First-principles data

Calculations on the (101̄0) surface of Mg-La-Pd compound MgLaPd in P6̄2m, no. 189 (thickness t = 6.6 Å) with r2SCAN+SOC yield an E_vac − EF of 2.69 eV. Calculations on gallium at the silicon position in gadolinium oxyorthosilicate in P2₁/c, no. 14 (substitution level 1/4) with PBEsol yield a lattice parameter a of 9.202 Å, a cell length b of 6.978 Å, a c-axis lattice parameter of 6.747 Å, an average distance from the impurity site to the 4 nearest atoms of 1.835 Å and an atomic volume change ΔΩ/Ω0 of 1.879 %. With SG4, we obtain for boron at the germanium position in Cu₂SrGeSe₄ in Ama2, no. 40 (substitution level 1/4) a substitution energy E_sub of 0.90 eV. With PBEsol, we obtain for the (11-20) surface of KLuO2 in R-3m (8.4 Å film) a calculated Eg^dir of 2.059 eV.